ZrCoCu2 (space group I4/mmm), (100) surface, 7.2 Å film / HSE06 / work function Φ 4.01 eV
Ca2Pd2Ga (space group C2/c), (100) facet, film thickness 14.3 Å / HSE06 / work function Φ 3.14 eV
HfWS4 (space group P21), (001) surface, 11.7 Å film / PBEsol / work function Φ 4.74 eV
Sc3Ru2NiSn3 (space group P-62m), (10-10) facet, film thickness 12.8 Å / PBEsol / work function Φ 3.98 eV
Ti2RuRh (space group Fm-3m), (110) facet, film thickness 10.8 Å / r²SCAN / work function Φ 4.49 eV
MgRhZn (space group I4/mmm), (001) facet, film thickness 6.8 Å / HSE06 / work function Φ 3.91 eV
Ir7Rh3 (space group C2/m), (110) facet, film thickness 11.0 Å / PBEsol / work function Φ 5.41 eV
Y2PtSi, film, in (001) orientation,, thickness: approx. 7 Å, indexing: ordered cell / TM / work function Φ 2.57 eV
Co2Pd2Ni5 (space group C2/m), (100) surface, 15.4 Å film / r²SCAN / work function Φ 4.42 eV
Cu2SiSe4 (space group I-42m), (101) facet, film thickness 4.7 Å / WC / work function Φ 5.68 eV
rhombohedral BaBiO3 (space group R-3), (10-10) surface, 5.3 Å film / r2SCAN+SOC / work function Φ 4.87 eV
Rb2CuTaS4 (space group Fddd), (100) facet, film thickness 6.9 Å / r²SCAN / work function Φ 3.76 eV
La3Al3Si (space group Imm2), (010) facet, film thickness 11.0 Å / PBEsol / work function Φ 3.31 eV
Pt3Pd2Zn4 (space group P-3m1), (10-10) surface, 11.1 Å film / BLYP / work function Φ 4.37 eV
Sc2MoMn (space group P4mm), (110) facet, film thickness 4.3 Å / r2SCAN+rVV10 / work function Φ 3.80 eV
Pd6Al5 (space group Immm), (001) facet, film thickness 19.3 Å / LDA / work function Φ 4.97 eV